Computed values

Hf-Ti-Pd-Al compound HfTiPd$_{4}$Al$_{2}$ in #187, Ge incorporated on the Al sublattice (Ge$_{Al}$), 1 out of 8 by r2SCAN meta-GGA => substitution energy 0.47 eV
NbW3S6Se2 in P-6m2, neutral Se-on-S antisite (site 1 of 3), 36-atom cell, from the pure elements by SevenNet-l3i5 (machine-learned potential) (remark: doubtful: it includes the strain energy of another functional's geometry) => formation energy 0.47 eV